1. monoclinic CuCdInS<sub>3</sub> (Cm): r2SCAN formation energy -0.7 eV/atom
2. LaPdAs2 (R-3m): r2SCAN (remark: doubtful: it relaxed to a cell whose proportions differ from the given one's by over 8%) lowest optical phonon at the zone centre (negative if imaginary) 100.3 cm⁻¹